Calculations on palladium diarsenide (PdAs2) in Pa-3 with PBE yield a density of states within about 0.4 eV of the Fermi level of 0.211 states/eV per atom.